rev-vdW-DF2 gives ZrSe2Cl2 in C2/m a hole effective mass mh* harmonically averaged over directions of 1.031 m_e.